{"compound": "ordered In0.75Ga0.25P", "space_group": "No. 215", "method": "r²SCAN", "formation energy [eV atom⁻¹]": -0.4}
{"compound": "wurtzite ZnO", "space_group": "P63mc", "method": "r²SCAN", "CBM effective mass [m0]": 0.21, "lab value": "electron mass 0.24 m_e (298 K)"}